Simulation summary

Within r2SCAN+rVV10, an N atom (in C16H40N4Ta, which has no bond to the surface; bonded to C and Ta) of reacted Ta(NtBu)(NEt2)3 (turned into C16H40N4Ta (with H from the slab, with no bond to the surface)) on β-Si₃N₄(0001) surface with 6.0 OH and 6.0 NH groups per nm² (adsorbed at an areal density of 0.67/nm²) (remark: the surface is metastable, as it has a lower form; other products may be lower) is found to have a bonded N–C distance of 1.44 Å, a bonded N–Ta distance of 1.77 Å and a height relative to the topmost heavy atom of the surface before adsorption of 5.3 Å.